Computed values

DFT-HSE06 gives a chlorine-for-phosphorus substitution (ClP) in cubic AlP (charge state +2) an onsite force constant Φ$_{ii}$ of the chlorine atom along any direction of 2.4 eV/Å².
DFT-HSE06 predicts that chlorine at a substitutional site (ClC) in diamond (C) (q = -1, 2 unpaired spins) (remark: from a small supercell, whose images affect the defect strongly) has a smallest eigenvalue of the on-site force-constant matrix of Cl of 21.2 eV/Å², an intermediate principal on-site spring constant k$_{mid}$ of chlorine of 27.4 eV/Å² and a largest eigenvalue of the on-site force-constant matrix of Cl of 28.9 eV/Å².
DFT-r2SCAN gives Cl on O's site in MgO [Fm-3m] (charge +1) an onsite force constant Φ$_{ii}$ of the chlorine atom along any direction of 15.2 eV/Å².
DFT-r2SCAN gives a chlorine-for-nitrogen substitution (ClN) in aluminum nitride (AlN) (charge state +2) a smallest eigenvalue of the on-site force-constant matrix of Cl of 9.8 eV/Å², an intermediate principal on-site spring constant k$_{mid}$ of chlorine of 11.9 eV/Å² and a largest eigenvalue of the on-site force-constant matrix of Cl of 11.9 eV/Å².
DFT-HSE06 gives a chlorine-for-arsenic substitution (ClAs) in gallium arsenide (GaAs) (charge state +2) (remark: rough, as a distortion around the defect is nearly unstable) an onsite force constant Φ$_{ii}$ of the chlorine atom along any direction of 1.7 eV/Å².
DFT-PBEsol gives a chlorine-for-phosphorus substitution (ClP) in c-BP (charge state +2) (remark: from a small supercell, whose images affect the defect strongly) an onsite force constant Φ$_{ii}$ of the chlorine atom along any direction of 6.0 eV/Å².
DFT-r2SCAN predicts that a chlorine-for-arsenic substitution (ClAs) in aluminum arsenide (AlAs) (charge state +2) (remark: rough, as an atom is too loosely held to be harmonic) has a smallest eigenvalue of the on-site force-constant matrix of Cl of 1.6 eV/Å², an intermediate principal on-site spring constant k$_{mid}$ of chlorine of 1.6 eV/Å² and a largest eigenvalue of the on-site force-constant matrix of Cl of 1.8 eV/Å².
DFT-HSE06 gives a chlorine-for-oxygen substitution (ClO) in corundum (Al$_{2}$O$_{3}$) (charge state +1) a smallest eigenvalue of the on-site force-constant matrix of Cl of 9.8 eV/Å², an intermediate principal on-site spring constant k$_{mid}$ of chlorine of 21.7 eV/Å² and a largest eigenvalue of the on-site force-constant matrix of Cl of 29.9 eV/Å².